DFT results

compound; case; theory; remark; e33 piezoelectric coefficient [C/m²]; e31 piezoelectric coefficient [C/m²]; e15 piezoelectric coefficient [C/m²]; e31,f [C/m²]
wurtzite AlN with In on 33.3% of the cation sites; (0001) film at -2% biaxial strain, one quasi-random Al32In16N48 cell, single domain; LDA; not checked against measurements; 1.05; -0.75; -0.55; -1.07
w-Al₀.₆₇Sc₀.₃₃N:La with La at 8.33% of cation sites; fully relaxed, single Al₂₈Sc₁₆La₄N₄₈ SQS, single domain; r2SCAN; not checked against measurements; 2.32; -0.60; -0.41; -1.90